Q: What does r2SCAN+D3(BJ) give for MgTiS3 (space group No. 99) (remark: doubtful)?
A: The CBM effective mass is 0.55 m0.

Task: estimate the GFN1-xTB (tight binding) result for MoW3S8 (space group No. 44) ((001) plane strained biaxially by -1.6%).
Answer: CBM effective mass 0.98 m0

Task: estimate the DFT-LDA result for Tl3NbS2Se2 (space group No. 42).
Answer: CBM effective mass 0.71 m0

Task: estimate the DFT (PBEsol) result for Hf3ZrO8 (space group No. 25) ((100) plane strained biaxially by +2.25%) (remark: doubtful).
Answer: CBM effective mass 1.17 m0

Q: What does DFT (PBE) give for Sr2HfZrO6 (space group No. 127) ((001) plane strained biaxially by -1.2%)?
A: The CBM effective mass is 0.70 m0.

Q: What does r2SCAN meta-GGA give for silver metaphosphate (AgPO3) (space group No. 160)?
A: The CBM effective mass is 0.46 m0.

Task: estimate the r2SCAN meta-GGA result for Mg2Cd4S3Se3 (space group No. 156) (pressure: 6 GPa).
Answer: CBM effective mass 0.19 m0

Q: What does DFT (PBEsol) give for Cd5SeTe4 (space group No. 160)?
A: The CBM effective mass is 0.05 m0.

Q: What does vdW-DF-C09 give for Si2GeO6 (space group No. 5)?
A: The CBM effective mass is 0.59 m0.

Q: What does LAK give for TiSi2O6 (space group No. 5) (remark: doubtful)?
A: The CBM effective mass is 7.70 m0.

Q: What does r2SCAN+rVV10 give for NaKTaNbO6 (space group R3)?
A: The CBM effective mass is 0.60 m0.

Task: estimate the DFT-LDA result for MgPb3O4 (space group No. 107).
Answer: CBM effective mass 0.40 m0

Q: What does DFT (PBEsol) give for PbTi2SnO6 (space group P4/mmm) (at 4.5 GPa) (remark: doubtful)?
A: The CBM effective mass is 0.63 m0.

Task: estimate the DFT (PBE) result for Cs2RbTaSe8 (space group No. 121).
Answer: CBM effective mass 0.67 m0

Q: What does r2SCAN meta-GGA give for Sc2InAl2N5 (space group No. 71)?
A: The CBM effective mass is 0.70 m0.

Q: What does DFT-LDA give for Zr3Ge3N8 (space group No. 5)?
A: The CBM effective mass is 0.65 m0.